Calculated properties

crystal & symmetry & system & functional & min. optical phonon freq. at Γ (imag. as negative) [cm-1] \\
\hline
Ti2Pd2GeSi & Pmn21 & - & SevenNet-0 (machine-learned potential) & 69.94 \\
TaSi7C8 & P3m1, #156 & - & PET-OMat-S (machine-learned potential) & 55.36 \\
CuPt-ordered In2PAs & R3m & +3% biaxial strain in the (0001) plane & PW91 & 49.29 \\
In2GaAl3N6 & P3m1, #156 & at 2.5 GPa & PBE & 56.52 \\